First-principles data

formula & case & method & remark & result \\
\hline
Ru(0001) + (2×2)-O_hcp at θ = 1/4 & reaction Ru(EtCp)2 → C14H17Ru* + H* (by C-H scission, with the H going to the surface's O; Ru(EtCp)2 = bis(ethylcyclopentadienyl)ruthenium) at a full inhibitor layer of butanethiol (bound by BuSH → C4H9S* + ½ H2; 5.7 per nm²), 1.76 nm² surface unit cell, gas-phase pressure of 10 Pa & transition-state theory on rev-vdW-DF2//r2SCAN+rVV10 & not checked against measurements; from a constrained structure, not a true saddle; the inhibitors move aside, over an unknown barrier; with estimated vibrations & Arrhenius activation energy of the reaction from the adsorbed state (250 °C) 4.99 eV; log10 of the rate constant of the reaction from the adsorbed state in s⁻¹ (250 °C) -34.6; log10 of the reaction probability per collision (250 °C) -49.7 \\
bare W(110) slab & reaction [C4H10O3Si]H* + Hf(NMe2)4 → [C4H10O3Si]Hf(NMe2)3* + HNMe2 (Hf(NMe2)4 = tetrakis(dimethylamido)hafnium) at a full inhibitor layer of butyltrihydroxysilane (bound by Si(nBu)(OH)3 → SiC4H11O3* + ½ H2; 5.4 per nm²), less one molecule per cell,, 1.48 nm² surface unit cell, gas-phase pressure of 10 Pa & transition-state theory on optB88-vdW//r2SCAN+rVV10 & not checked against measurements; the reference layer relaxed to a lower form; with estimated vibrations & Arrhenius activation energy of the reaction from the adsorbed state (250 °C) 1.21 eV; log10 of the rate constant of the reaction from the adsorbed state in s⁻¹ (250 °C) -3.1; log10 of the reverse rate constant in s⁻¹ (250 °C) 8.8; log10 of the reaction probability per collision (250 °C) -15.4 \\
bare TiN(100) surface & reaction [CH3S]* + Mo(CO)6 → [CH3S]Mo(CO)5* + CO at a full inhibitor layer of methanethiol (bound by MeSH → CH3S* + ½ H2; 6.2 per nm²), 1.78 nm² surface unit cell, gas-phase pressure of 10 Pa & transition-state theory on rev-vdW-DF2//r2SCAN+rVV10 & not checked against measurements; from a constrained structure, not a true saddle; with estimated vibrations & Arrhenius activation energy of the reaction from the adsorbed state (250 °C) 1.59 eV; log10 of the rate constant of the reaction from the adsorbed state in s⁻¹ (250 °C) -4.7; log10 of the reverse rate constant in s⁻¹ (250 °C) 6.2; log10 of the reaction probability per collision (250 °C) -19.0 \\
amorphous SiO2 with 4.1 OH per nm² & reaction O-H* + Mo(MeCp)(CO)2(NO) → O-Mo(CO)2(NO)* + MeCpH (Mo(MeCp)(CO)2(NO) = dicarbonyl(methylcyclopentadienyl)(nitrosyl)molybdenum) at a full inhibitor layer of bis(dimethylamino)dimethylsilane (bound by SiMe2(NMe2)2 + H* → SiC4H12N* + C2H7N; 2.1 per nm²), 1.45 nm² cell, gas at 10 Pa & transition-state theory on HSE06-D3(BJ)//r2SCAN+rVV10 & not checked against measurements; from a constrained structure, not a true saddle; one patch of a glass that a learned potential made; the slab has a lower form; with estimated vibrations & Arrhenius activation energy of the reaction from the adsorbed state (250 °C) 1.98 eV; log10 of the rate constant of the reaction from the adsorbed state in s⁻¹ (250 °C) -6.2; log10 of the reverse rate constant in s⁻¹ (250 °C) 3.2; log10 of the reaction probability per collision (250 °C) -17.3 \\
bare Cu(111) & reaction [C2H3O2]* + HfCp2Me2 → Me* + [C2H3O2]Hf(C5H5)2Me* (HfCp2Me2 = bis(cyclopentadienyl)dimethylhafnium) at a full inhibitor layer of acetic acid (bound by AcOH → C2H3O2* + ½ H2; 6.7 per nm²), less one molecule per cell,, 1.48 nm² cell, gas at 10 Pa & transition-state theory on rev-vdW-DF2//r2SCAN+rVV10 & not checked against measurements; from a constrained structure, not a true saddle; with estimated vibrations & Arrhenius activation energy of the reaction from the adsorbed state (250 °C) 0.75 eV; log10 of the rate constant of the reaction from the adsorbed state in s⁻¹ (250 °C) 4.8; log10 of the reverse rate constant in s⁻¹ (250 °C) -1.8; log10 of the forward rate per site in s⁻¹, ignoring the reverse reaction (250 °C) -5.4 \\
a-HfO2 with an OH site density of 6.7 sites/nm² & reaction O-H* + GaMe3 → O-GaMe2* + CH4 (GaMe3 = trimethylgallium) at a full inhibitor layer of butanethiol (bound by BuSH + OH* → C4H9S* + H2O; 3.3 per nm²), less one molecule per cell,, 1.19 nm² surface unit cell, gas-phase pressure of 10 Pa & transition-state theory on ωB97M-V//r2SCAN+rVV10 & not checked against measurements; one patch of a glass that a learned potential made; with estimated vibrations & Arrhenius activation energy of the reaction from the adsorbed state (250 °C) 1.06 eV; log10 of the rate constant of the reaction from the adsorbed state in s⁻¹ (250 °C) 2.9; log10 of the reverse rate constant in s⁻¹ (250 °C) 1.4; Arrhenius activation energy of desorption of the gaseous product (250 °C) 0.05 eV; log10 of the rate constant of desorption of the gaseous product in s⁻¹ (250 °C) 12.2; log10 of the reaction probability per collision (250 °C) -6.4 \\
amorphous Si3N4 with 4.3×10¹⁴ cm⁻² NH2 and 4.3×10¹⁴ cm⁻² NH & reaction N-H* + Ir(acac)3 → N-Ir(acac)2* + Hacac (Ir(acac)3 = tris(acetylacetonato)iridium), 2.33 nm² surface unit cell, gas-phase pressure of 10 Pa & transition-state theory on optB88-vdW//r2SCAN+rVV10 & r2SCAN+rVV10 missed its lab check on sticking probabilities; its edge-sharing tetrahedra may be unusually reactive; one patch of a glass that a learned potential made; the slab has a lower form & Arrhenius activation energy of the reaction from the adsorbed state (250 °C) 1.67 eV; log10 of the rate constant of the reaction from the adsorbed state in s⁻¹ (250 °C) -4.0; log10 of the reverse rate constant in s⁻¹ (250 °C) 4.8; log10 of the reaction probability per collision (250 °C) -12.5 \\